DFT results

At the DFT (r2SCAN) level, Ba2Au6Si3 in P-62m shows a stiffness matrix element C11 of 127 GPa, a stiffness matrix element C12 of 66.9 GPa, a stiffness matrix element C13 of 47.0 GPa, a stiffness matrix element C33 of 115 GPa and a stiffness matrix element C44 of 10.5 GPa.

At the r2SCAN+rVV10 level, C17H17ClN2O3 in No. 2 shows an average Bader charge of C of 0.28 e, an average Bader charge of H of 0.10 e, an average Bader charge of O of -1.19 e, an average Bader charge of N of -1.34 e and an average Bader charge of Cl of -0.26 e.

At the r2SCAN+rVV10 level, C13H14BrNO2S2 in No. 2 shows an energy spacing of the two uppermost valence bands of 0.01 eV.

At the DFT (r2SCAN) level, antimony-121 Mössbauer spectra of Eu2 Fe1 O6 Sb1 in No. 12 shows a Sb isomer shift relative to InSb of 8.10 mm/s, an electric quadrupole interaction parameter eQV_zz for antimony of -0.98 mm/s, an electric field gradient (EFG) Vzz at antimony nuclei of 2.24 ×10²¹ V/m² and an EFG asymmetry (Sb) of 0.79.

According to DFT (r2SCAN), ruthenium monoboride in No. 194 has a DOS(EF) of 0.24 per eV per atom.

According to r2SCAN+rVV10 shifted to the HSE06 gap, Ag1 In1 S1 Te1 in No. 24 has a zero-frequency electronic refractive index of 2.78, a clamped-ion dielectric permittivity ε(∞) of 7.70, a real part of the complex refractive index at 589 nm of 3.05, a static electronic birefringence of 0.020, a birefringence at 589 nm of 0.095 and a direct absorption onset at α = 1 μm⁻¹ of 1.24 eV.

At the hybrid DFT (HSE06) level, Co1 F6 Mg1 Ni1 in No. 163 shows a computed smallest direct band-gap energy Eg,dir of 5.22 eV.

At the DFT (r2SCAN) level, CaMg4Pd2 in P42/mnm shows a ρλ along the worst axis of 14.4 ×10⁻¹⁶ Ω m².

According to DFT (r2SCAN), In3 La4 Sn1 in No. 139 has a 5d orbital population per La atom (occupied states) of 2.2, an occupied La 5d band centre relative to EF of -1.98 eV, a 4f orbital population per La atom (occupied states) of 0.1, an occupied La 4f band centre relative to EF of -1.18 eV, a 5s orbital population per In atom (occupied states) of 1.2 and an occupied In 5s band centre relative to EF of -5.56 eV.

At the DFT (r2SCAN) level, Co5 Sc1 Zr4 in No. 123 (remark: metallic, and in good metals electrons carry most of the heat) shows a Pugh's ratio B/G of 1.80, a longitudinal sound velocity of 5.51 km s⁻¹, a transverse sound velocity of 3.11 km s⁻¹, a vm of 3.46 km s⁻¹, a T_Debye of 406 K and a minimum lattice contribution to the thermal conductivity of 1.0 W m-1 K-1.

At the DFT (r2SCAN) level, O11 Sr6 Ta2 in No. 1 shows a me* at 3° from c of 0.64 m_e, an electron effective mass me* at 3° to [1−10] of 0.75 m_e and an electron effective mass me* at 7° to [110] of 0.81 m_e.

According to r2SCAN+U, Br6 Li2 U1 in No. 12 has a ΔEf of -1.7 eV/atom.

At the r2SCAN+rVV10 level, Ge3 K2 Te5 in No. 12 shows a normalized first moment of the occupied Te 5s projected density of states about the VBM of -10.89 eV, a 5p orbital population per Te atom (occupied states) of 4.4 and a normalized first moment of the occupied Te 5p projected density of states about the VBM of -2.30 eV.

At the r2SCAN+U shifted to the HSE06 gap level, Cl6 Ga1 Rb1 U1 in No. 163 shows a direct absorption onset at α = 1 μm⁻¹ of 3.08 eV, a computed offset of the absorption onset above the band gap of 0.06 eV, a direct absorption onset at α = 10 μm⁻¹ of 4.92 eV, a direct-transition absorption coefficient α(589 nm) of 0.00 per μm and an ideal solar conversion efficiency of a 0.5 micron thick PV cell without phonon-assisted absorption of 1.7 %.

According to r2SCAN+rVV10, Al1 Ga1 Mg1 Se4 in No. 82 has a band gap pressure coefficient of 47.8 meV/GPa, a computed slope of Eg versus the natural logarithm of volume of -1.92 eV, a computed hydrostatic deformation potential of the lowest direct gap (dE/d ln V) of -1.92 eV and an incompressibility K of 40.1 GPa.

According to r2SCAN+rVV10, As1 Cs1 Na2 in No. 59 has an energy spacing of the two uppermost valence bands of 0.04 eV.

At the r2SCAN+rVV10 level, Bi2 S1 Te2 in No. 11 shows an average Bader charge of Bi of 0.98 e, an average Bader charge of Te of -0.57 e and an average Bader charge of S of -0.82 e.

According to r2SCAN+U, Rb2VF6 in Immm has a shortest V–F bond length of 1.84 Å and a shortest Rb–F bond length of 2.99 Å.

At the r2SCAN+rVV10 level, Cs2NpSnTe4 in P2/m shows a normalized first moment of the occupied Sn 5s projected density of states about the VBM of -5.54 eV, a 5p orbital population per Sn atom (occupied states) of 1.9, a 5s orbital population per Te atom (occupied states) of 1.7, a normalized first moment of the occupied Te 5s projected density of states about the VBM of -10.56 eV, a 5p orbital population per Te atom (occupied states) of 4.6 and a normalized first moment of the occupied Te 5p projected density of states about the VBM of -1.95 eV.

According to r2SCAN+rVV10, Cl6 Li1 Lu1 Rb2 in No. 225 has an electron effective mass of 1.50 m_e.

At the DFT (r2SCAN) level, In6 Ir1 Mg2 Sc2 in No. 123 shows a N(EF) including spin-orbit coupling of 0.33 per eV per atom.

According to DFT (r2SCAN), Ca3 Sn1 in No. 176 has a real part of the relative permittivity at 633 nm of 8.8 and an optical dielectric constant (imaginary part, 633 nm) of 18.

At the r2SCAN+rVV10 level, Ba2 O2 Sb3 Sr4 in No. 139 shows an average Bader charge of Ba of 1.33 e, an average Bader charge of Sr of 1.42 e, an average Bader charge of Sb of -1.78 e and an average Bader charge of O of -1.51 e.

According to r2SCAN shifted to the HSE06 gap, Bi1 O4 Zr1 in No. 2 has a zero-frequency electronic refractive index of 2.30, a clamped-ion dielectric permittivity ε(∞) of 5.27, a real part of the complex refractive index at 589 nm of 2.43, a static electronic birefringence of 0.090, a birefringence at 589 nm of 0.119 and a direct absorption onset at α = 1 μm⁻¹ of 2.59 eV.